Computed values

Formula; System; Theory; Remark; Result
amorphous phase of In-Ga-Zn-O with 2:1:3 cation stoichiometry; O atom (bonded to 2 In and 1 Ga at 1.85 to 2.24 Å), defect-free quenched configuration #2; LAK on r2SCAN geometries; "such values missed their lab check; a learned potential made the glass"; quadrupole coupling C_Q of ¹⁷O 4.36 MHz
low-density amorphous InGaZnO4 (5.53 g/cm³); "O atom (bonded to 1 Ga and 2 Zn; 3.61 Å from the defect) at an O vacancy (charge 0; the missing O was bonded to 1 In and 2 Ga; nearest metals Ga at 1.5 Å, In at 1.7 Å, Ga at 2.5 Å, Zn at 3.3 Å and In at 3.4 Å)"; LAK on r2SCAN geometries; "such values missed their lab check; a learned potential made the glass"; quadrupole coupling C_Q of ¹⁷O 4.18 MHz
non-crystalline In2O3; "O atom (bonded to 3 In; 1.92 Å from the defect) at interstitial H (charge -1; as a hydroxyl; nearest metals In at 2.7 Å, In at 2.8 Å, In at 2.9 Å, In at 3.0 Å and In at 3.1 Å)"; LAK on r2SCAN geometries; "such values missed their lab check; a learned potential made the glass; it may ionize in a larger cell; metals trap two of the electrons, and in HSE06 such forms are almost never as stable as charge +1"; quadrupole coupling C_Q of ¹⁷O 4.58 MHz
amorphous phase of In-Ga-Zn-O with 10:1:1 cation stoichiometry; "O atom (of a hydroxyl; neighbours In at 2.29 Å (which has 6 O), In at 2.34 Å (6 O), In at 2.43 Å (6 O); H at 0.974 Å; 0.97 Å from the defect) at interstitial H (charge +1; as a hydroxyl; nearest metals In at 2.6 Å, In at 2.7 Å, In at 2.7 Å, Ga at 2.9 Å and In at 3.0 Å)"; DFT (r2SCAN); "such values missed their lab check; a learned potential made the glass"; "quadrupole coupling C_Q of ¹⁷O -6.18 MHz; field-gradient asymmetry η 0.74"
amorphous In-Zn mixed oxide with a molar In-to-Zn ratio of 1:3; O atom (bonded to 2 In and 1 Zn at 2.08 to 2.14 Å), defect-free quenched configuration #4; HSE06 on r2SCAN geometries; "such values missed their lab check; a learned potential made the glass"; quadrupole coupling C_Q of ¹⁷O 4.41 MHz
amorphous In-Zn mixed oxide with a molar In-to-Zn ratio of 1:5; O atom (bonded to 4 Zn at 1.92 to 2.12 Å) (the higher in coupling of 2 such), defect-free quenched configuration #1; r2SCAN with semicore states; "such values missed their lab check; a learned potential made the glass"; quadrupole coupling C_Q of ¹⁷O 3.03 MHz
amorphous phase of In-Ga-Zn-O with 2:2:1 cation stoichiometry; "O atom (bonded to 2 In and 1 Ga; 3.60 Å from the defect) at interstitial H (charge -1; as a hydroxyl; nearest metals Ga at 2.3 Å, In at 2.6 Å, In at 2.7 Å, Ga at 2.7 Å and In at 2.9 Å)"; LAK on r2SCAN geometries; "such values missed their lab check; a learned potential made the glass; the structure isn't a minimum in HSE06; metals trap two of the electrons, and in HSE06 such forms are almost never as stable as charge +1; the sign means little, as η is near 1"; quadrupole coupling C_Q of ¹⁷O 2.67 MHz
amorphous In-Ga mixed oxide with a molar In-to-Ga ratio of 1:1; O atom (bonded to 1 In and 2 Ga at 1.81 to 2.12 Å), defect-free quenched configuration #3; r2SCAN with semicore states; "such values missed their lab check; a learned potential made the glass"; quadrupole coupling C_Q of ¹⁷O 4.82 MHz
amorphous phase of In-Ga-Zn-O with 3:1:2 cation stoichiometry; "O atom (bonded to 2 In and 2 Zn; 3.04 Å from the defect) at an O vacancy (charge 0; the missing O was bonded to 3 In and 1 Zn; nearest metals Zn at 1.5 Å, In at 2.0 Å, In at 2.4 Å, In at 2.7 Å and In at 3.4 Å)"; HSE06 on r2SCAN geometries; "such values missed their lab check; a learned potential made the glass; includes a lasting rearrangement of the glass"; quadrupole coupling C_Q of ¹⁷O 3.10 MHz
amorphous phase of In-Ga-Zn-O with 1:3:6 cation stoichiometry; "O atom (bonded to 1 In, 1 Ga and 1 Zn; 2.78 Å from the defect) at an O vacancy holding one H (charge +1; as H on metal; the missing O was bonded to 1 In, 1 Ga and 1 Zn; nearest metals Ga at 2.0 Å, Zn at 2.3 Å, In at 2.7 Å, Zn at 3.3 Å and Zn at 3.5 Å)"; HSE06 on r2SCAN geometries; "such values missed their lab check; a learned potential made the glass; includes a lasting rearrangement of the glass; the sign means little, as η is near 1"; quadrupole coupling C_Q of ¹⁷O 3.99 MHz
amorphous phase of In-Ga-Zn-O with 5:1:6 cation stoichiometry; O atom (bonded to 1 In and 3 Zn at 1.88 to 2.32 Å), defect-free quenched configuration #1; r2SCAN with semicore states; "such values missed their lab check; a learned potential made the glass"; quadrupole coupling C_Q of ¹⁷O 3.57 MHz
amorphous phase of In-Ga-Zn-O with 1:1:4 cation stoichiometry; "O atom (neighbours Zn at 1.93 Å (which has 4 O), Zn at 1.95 Å (4 O), Zn at 1.99 Å (4 O), Zn at 2.03 Å (3 O); 2.96 Å from the defect) at an O vacancy (charge 0; the missing O was bonded to 1 In, 1 Ga and 1 Zn; nearest metals In at 1.1 Å, Zn at 1.8 Å, Ga at 2.9 Å, Zn at 3.1 Å and Zn at 3.3 Å)"; HSE06 on r2SCAN geometries; "such values missed their lab check; a learned potential made the glass"; "quadrupole coupling C_Q of ¹⁷O 1.47 MHz; field-gradient asymmetry η 0.34"
amorphous In-Zn oxide (In:Zn = 5:1); "O atom (bonded to 2 In and 2 Zn; 3.38 Å from the defect) at interstitial H (charge -1; as a hydroxyl; nearest metals Zn at 2.1 Å, In at 2.5 Å, In at 2.5 Å, In at 2.6 Å and In at 3.2 Å)"; DFT (r2SCAN); "such values missed their lab check; a learned potential made the glass; it may ionize in a larger cell; metals trap two of the electrons, and in HSE06 such forms are almost never as stable as charge +1"; "quadrupole coupling C_Q of ¹⁷O -2.27 MHz; field-gradient asymmetry η 0.76"
amorphous In-Ga-Zn oxide (In:Ga:Zn = 1:3:2); "O atom (bonded to 2 Ga and 1 Zn; 2.86 Å from the defect) at an O vacancy holding two H (charge +2; as one H on metal and a hydroxyl; the missing O was bonded to 2 Ga and 1 Zn; nearest metals Ga at 1.9 Å, Ga at 2.0 Å, Zn at 2.9 Å, Ga at 3.3 Å and Ga at 3.3 Å)"; DFT (r2SCAN); "such values missed their lab check; a learned potential made the glass"; "quadrupole coupling C_Q of ¹⁷O 5.28 MHz; field-gradient asymmetry η 0.69"
amorphous phase of In-Ga-Zn-O with 5:1:3 cation stoichiometry; "O atom (bonded to 3 In and 1 Ga; to 2 In, 1 Ga and 1 Zn without the defect; 2.91 Å from the defect) at interstitial H (charge -1; as a hydroxyl; nearest metals Zn at 2.4 Å, In at 2.6 Å, Zn at 2.6 Å, In at 2.7 Å and Zn at 2.9 Å)"; DFT (r2SCAN); "such values missed their lab check; a learned potential made the glass; it may ionize in a larger cell; metals trap two of the electrons, and in HSE06 such forms are almost never as stable as charge +1; includes a lasting rearrangement of the glass"; "quadrupole coupling C_Q of ¹⁷O 3.24 MHz; field-gradient asymmetry η 0.50"
amorphous phase of In-Ga-Zn-O with 4:2:3 cation stoichiometry; "O atom (bonded to 1 Ga and 2 Zn; 3.83 Å from the defect) at interstitial H (charge +1; as a hydroxyl; nearest metals In at 2.6 Å, In at 2.7 Å, Zn at 2.9 Å, In at 3.2 Å and In at 3.3 Å)"; LAK on r2SCAN geometries; "such values missed their lab check; a learned potential made the glass; the sign means little, as η is near 1"; quadrupole coupling C_Q of ¹⁷O -2.88 MHz
amorphous In-Ga-Zn oxide (In:Ga:Zn = 1:2:1); "O atom (bonded to 3 Ga; 3.09 Å from the defect) at interstitial H (charge -1; as a hydroxyl; nearest metals Zn at 2.4 Å, Ga at 2.5 Å, Zn at 2.6 Å, Ga at 2.7 Å and Zn at 2.7 Å)"; LAK on r2SCAN geometries; "such values missed their lab check; a learned potential made the glass; it may ionize in a larger cell; metals trap two of the electrons, and in HSE06 such forms are almost never as stable as charge +1"; quadrupole coupling C_Q of ¹⁷O 4.94 MHz
amorphous phase of In-Ga-Zn-O with 1:1:2 cation stoichiometry; O atom (bonded to 2 Ga and 1 Zn at 1.81 to 2.12 Å), defect-free quenched configuration #4; LAK on r2SCAN geometries; "such values missed their lab check; a learned potential made the glass"; quadrupole coupling C_Q of ¹⁷O -4.37 MHz
amorphous In-Ga mixed oxide with a molar In-to-Ga ratio of 1:5; "O atom (neighbours Ga at 1.84 Å (which has 4 O), Ga at 1.88 Å (3 O), In at 2.14 Å (5 O); 2.81 Å from the defect) at interstitial H (charge -1; as H on metal; nearest metals Ga at 1.5 Å, Ga at 2.8 Å, Ga at 3.1 Å, Ga at 3.3 Å and In at 3.4 Å)"; LAK on r2SCAN geometries; "such values missed their lab check; a learned potential made the glass; usually not the lowest form at this charge"; "quadrupole coupling C_Q of ¹⁷O 4.85 MHz; field-gradient asymmetry η 0.41"
amorphous Ga-Zn oxide (Ga:Zn = 1:1); "O atom (bonded to 3 Ga; to 4 Ga without the defect; 3.29 Å from the defect) at an O vacancy (charge +2; the missing O was bonded to 1 Ga and 2 Zn; nearest metals Ga at 1.8 Å, Zn at 2.1 Å, Zn at 2.2 Å, Ga at 3.2 Å and Zn at 3.5 Å)"; HSE06 on r2SCAN geometries; "such values missed their lab check; a learned potential made the glass"; quadrupole coupling C_Q of ¹⁷O 4.69 MHz
amorphous phase of In-Ga-Zn-O with 2:1:1 cation stoichiometry; O atom (bonded to 4 In at 2.04 to 2.35 Å), defect-free quenched configuration #6; HSE06 on r2SCAN geometries; "such values missed their lab check; a learned potential made the glass"; quadrupole coupling C_Q of ¹⁷O -2.50 MHz
amorphous phase of In-Ga-Zn-O with 2:3:1 cation stoichiometry; "O atom (bonded to 1 In, 1 Ga and 1 Zn; 2.60 Å from the defect) at interstitial H (charge +1; as a hydroxyl; nearest metals Ga at 2.4 Å, Ga at 2.5 Å, Ga at 2.8 Å, Ga at 2.8 Å and In at 3.2 Å)"; LAK on r2SCAN geometries; "such values missed their lab check; a learned potential made the glass"; quadrupole coupling C_Q of ¹⁷O 4.10 MHz
amorphous Ga-Zn mixed oxide with a molar Ga-to-Zn ratio of 1:5; O atom (bonded to 1 Ga and 3 Zn at 1.91 to 2.08 Å), defect-free quenched configuration #1; r2SCAN with semicore states; "such values missed their lab check; a learned potential made the glass"; quadrupole coupling C_Q of ¹⁷O 2.06 MHz
amorphous phase of In-Ga-Zn-O with 4:1:1 cation stoichiometry; "O atom (bonded to 4 In; to 3 In without the defect; 2.64 Å from the defect) at interstitial H (charge -1; as H on metal; nearest metals In at 1.9 Å, Zn at 2.0 Å, In at 2.0 Å, Ga at 3.2 Å and In at 3.5 Å)"; HSE06 on r2SCAN geometries; "such values missed their lab check; a learned potential made the glass; usually not the lowest form at this charge"; quadrupole coupling C_Q of ¹⁷O 1.40 MHz
amorphous In-Ga mixed oxide with a molar In-to-Ga ratio of 3:1; "O atom (neighbours Ga at 1.84 Å (which has 4 O), In at 2.09 Å (6 O), In at 2.13 Å (5 O); 2.52 Å from the defect) at an O vacancy holding one H (charge +1; as H on metal; the missing O was bonded to 1 In and 2 Ga; nearest metals Ga at 1.7 Å, In at 2.2 Å, Ga at 2.4 Å, Ga at 2.7 Å and Ga at 3.5 Å)"; LAK on r2SCAN geometries; "such values missed their lab check; a learned potential made the glass"; "quadrupole coupling C_Q of ¹⁷O 4.62 MHz; field-gradient asymmetry η 0.42"
amorphous In-Zn mixed oxide with a molar In-to-Zn ratio of 1:1; "O atom (bonded to 1 In and 3 Zn; 3.00 Å from the defect) at an O vacancy (charge 0; the missing O was bonded to 1 In and 3 Zn; nearest metals Zn at 1.5 Å, Zn at 1.7 Å, Zn at 1.7 Å, Zn at 2.7 Å and In at 3.0 Å)"; DFT (r2SCAN); "such values missed their lab check; a learned potential made the glass; it may ionize in a larger cell; includes a lasting rearrangement of the glass"; "quadrupole coupling C_Q of ¹⁷O 2.30 MHz; field-gradient asymmetry η 0.33"
amorphous In-Ga mixed oxide with a molar In-to-Ga ratio of 1:2; "O atom (bonded to 1 In and 2 Ga; 3.30 Å from the defect) at an O vacancy (charge +2; the missing O was bonded to 4 Ga; nearest metals Ga at 2.1 Å, Ga at 2.1 Å, Ga at 2.1 Å, Ga at 2.2 Å and Ga at 3.3 Å)"; DFT (r2SCAN); "such values missed their lab check; a learned potential made the glass"; "quadrupole coupling C_Q of ¹⁷O 5.82 MHz; field-gradient asymmetry η 0.53"
amorphous In-Zn mixed oxide with a molar In-to-Zn ratio of 1:2; "O atom (bonded to 1 In and 3 Zn; 3.64 Å from the defect) at interstitial H (charge -1; as a hydroxyl; nearest metals Zn at 2.3 Å, Zn at 2.4 Å, Zn at 2.5 Å, In at 2.8 Å and Zn at 3.0 Å)"; HSE06 on r2SCAN geometries; "such values missed their lab check; a learned potential made the glass; metals trap two of the electrons, and in HSE06 such forms are almost never as stable as charge +1"; quadrupole coupling C_Q of ¹⁷O -2.33 MHz
amorphous phase of In-Ga-Zn-O with 3:1:1 cation stoichiometry; O atom (bonded to 3 In and 1 Zn at 2.00 to 2.45 Å), defect-free quenched configuration #1; DFT (r2SCAN); "such values missed their lab check; a learned potential made the glass"; "quadrupole coupling C_Q of ¹⁷O 2.38 MHz; field-gradient asymmetry η 0.70"
amorphous phase of In-Ga-Zn-O with 3:2:1 cation stoichiometry; O atom (bonded to 3 In at 2.10 to 2.15 Å), defect-free quenched configuration #2; HSE06 on r2SCAN geometries; "such values missed their lab check; a learned potential made the glass"; quadrupole coupling C_Q of ¹⁷O 4.91 MHz
amorphous Ga-Zn mixed oxide with a molar Ga-to-Zn ratio of 2:1; O atom (bonded to 3 Ga at 1.83 to 1.93 Å), defect-free quenched configuration #2; DFT (r2SCAN); "such values missed their lab check; a learned potential made the glass"; "quadrupole coupling C_Q of ¹⁷O 3.59 MHz; field-gradient asymmetry η 0.78"